- spinel In₂MgSe₄: mBEEF (remark: doubtful: it includes the strain energy of another functional's geometry) total energy with respect to the R3̄m structure 50.88 meV per atom
- ordered LaGe₀.₂₅Si₀.₇₅ (Pmm2), -0.75% equibiaxial strain in (001): HISS volume per atom 25.7 Å³/atom
- Au₁₂Mg₃W (P4/mmm): DFT (LDA) (remark: doubtful: it includes the strain energy of another functional's geometry) ΔH_f -0.11 eV/atom
- ordered Ga₀.₈Al₀.₂P (I4̄m2): hybrid DFT (HSE06) theoretical E_gap 2.29 eV
- I₂La₂Sn (R3̄m): PET-OMat-S+D3(BJ) (machine-learned potential) lowest optical-branch frequency at the BZ center (negative for an imaginary mode) 53.39 1/cm
- Ag₃Al₂Co₂ (C2/m), -2.4% equibiaxial strain in (001): DFT (r2SCAN) longest Ag–X distance (X = first-shell neighbor) 3.125 Å, perpendicular strain ε_⊥ along the (001) normal 4.129 %
- FeGaIrPd (F4̄3m): hybrid DFT (HSE06) (remark: doubtful) total magnetic moment per atom 1.02 Bohr magnetons per atom
- 2H-MoTe₂ (P6₃/mmc), (112̄0)-plane biaxial strain: +1.5%, cell clamped out of plane: r2SCAN+rVV10 (remark: doubtful) conduction-band effective mass 0.55 m₀